Q: What does HSE06 + a hydrogenic model with r2SCAN's band mass give for the Al<sub>Zn</sub> defect in ordered Mg<sub>0.5</sub>Zn<sub>0.5</sub>Se (space group P-4m2) (alloy with ordered site occupancies) (remark: the host's gap may be too narrow; this method missed its lab check)?
A: The (0/+1) donor level above the valence band is 2.90 eV and the (0/+1) donor level below the conduction band is 0.04 eV.